First-principles data

formula  case  functional  remark  quadrupole coupling C_Q of ⁷¹Ga [MHz]
low-density amorphous InGaZnO4 (5.53 g/cm³)  Ga atom (bonded to 4 O; to 5 O without the defect; 2.44 Å from the defect) at interstitial H (charge -1; as a hydroxyl; nearest metals Ga at 2.3 Å, Ga at 2.4 Å, Ga at 3.0 Å, Ga at 3.0 Å and Ga at 3.1 Å)  HSE06 on r2SCAN geometries  such values missed their lab check; a learned potential made the glass; metals trap two of the electrons, and in HSE06 such forms are almost never as stable as charge +1; includes a lasting rearrangement of the glass; the sign means little, as η is near 1  25.6
amorphous In-Ga-Zn-O (In:Ga:Zn = 3:1:2)  Ga atom (bonded to 4 O; 3.89 Å from the defect) (the lower in coupling of 2 such) at an O vacancy holding two H (charge 0; as two H on metals; the missing O was bonded to 4 In; nearest metals In at 1.9 Å, In at 2.2 Å, In at 2.4 Å, In at 2.4 Å and Ga at 3.4 Å)  HSE06 on r2SCAN geometries  such values missed their lab check; a learned potential made the glass  -13.4